We ran r2SCAN+U on tetragonal Fe3 O15 Sr5 W2 in I4/m and found that its partial DOS of Sr 4d states at EF per eV and Sr atom is 0.004, its partial DOS of Fe 3d states at EF per eV and Fe atom is 0.78, its partial DOS of W 5d states at EF per eV and W atom is 0.055 and its partial DOS of O 2p states at EF per eV and O atom is 0.021. When orthorhombic Sc2 Se1 Zn1 in Cmcm is calculated with r2SCAN meta-GGA, the shear modulus is 48.5 GPa, the modulus of elasticity in tension is 122 GPa, the Poisson's ratio ν is 0.26, the volumetric mass density is 4.90 g/cc, the bulk modulus −V(∂P/∂V) is 83.5 GPa and the universal anisotropic index is 1.2. When monoclinic Br6 Cs1 In3 Tl2 in C2/m is calculated with r2SCAN+rVV10, the me* (DOS) is 0.64 m_e, the effective density of states in the conduction band at room temperature is 1.3e+19 per cm³, the energy separation to the next conduction band is 0.32 eV, the hole effective mass is 0.81 m_e, the hole density-of-states effective mass is 0.89 m_e and the effective density of states in the valence band at room temperature is 2.1e+19 per cm³. When orthorhombic O8 Ta1 Tl1 V2 in Pnma is calculated with r2SCAN meta-GGA, the V/N is 15.7 Å3/atom.